Simulation summary

According to r2SCAN, melilite-type Ca2BeSi2O7 has an average Bader volume of Ca of 11.9 Å^3, an average Bader volume of Be of 1.4 Å^3, an average Bader volume of Si of 2.8 Å^3 and an average Bader volume of O of 15.2 Å^3.
According to r2SCAN, trigonal SrLaPd2As2 (P-3m1, #164) has an average Bader volume of Sr of 19.0 Å^3, an average Bader volume of La of 21.4 Å^3, an average Bader volume of Pd of 23.2 Å^3 and an average Bader volume of As of 25.9 Å^3.
At the r2SCAN level, rhombohedral CaLa2Cu2Al7 (R-3m, #166) shows an average Bader volume of Ca of 14.3 Å^3, an average Bader volume of La of 23.4 Å^3, an average Bader volume of Cu of 23.3 Å^3 and an average Bader volume of Al of 18.5 Å^3.
At the r2SCAN level, rhombohedral Ca2Zn7 (R-3m, #166) shows an average Bader volume of Ca of 14.2 Å^3 and an average Bader volume of Zn of 18.9 Å^3.
According to r2SCAN+rVV10, tetragonal Cs4H2S (I-42d, #122) has an average Bader volume of Cs of 39.8 Å^3, an average Bader volume of H of 22.1 Å^3 and an average Bader volume of S of 39.7 Å^3.
According to r2SCAN, monoclinic Pd2Ag5Au5 (C2/m, #12) has an average Bader volume of Pd of 16.1 Å^3, an average Bader volume of Ag of 15.5 Å^3 and an average Bader volume of Au of 18.6 Å^3.
At the r2SCAN+rVV10 level, monoclinic C6H8N4O2 (P21/c, #14) shows an average Bader volume of C of 6.9 Å^3, an average Bader volume of H of 2.9 Å^3, an average Bader volume of O of 15.9 Å^3 and an average Bader volume of N of 14.4 Å^3.
According to r2SCAN, orthorhombic ScMn6Ga6 (Imm2, #44) has an average Bader volume of Sc of 11.9 Å^3, an average Bader volume of Mn of 13.4 Å^3 and an average Bader volume of Ga of 17.6 Å^3.
At the r2SCAN level, Mg2AuAl3 (P63/mmc) shows an average Bader volume of Mg of 6.7 Å^3, an average Bader volume of Au of 38.4 Å^3 and an average Bader volume of Al of 18.2 Å^3.
According to r2SCAN, orthorhombic VW3Mo2 (Cmmm, #65) has an average Bader volume of V of 10.7 Å^3, an average Bader volume of W of 17.0 Å^3 and an average Bader volume of Mo of 15.3 Å^3.
At the r2SCAN level, Sc7Sn3 (Immm) shows an average Bader volume of Sc of 15.7 Å^3 and an average Bader volume of Sn of 39.4 Å^3.
According to r2SCAN+U, Ni(NO3)2 (R-3) has an average Bader volume of Ni of 9.2 Å^3, an average Bader volume of N of 5.7 Å^3 and an average Bader volume of O of 12.8 Å^3.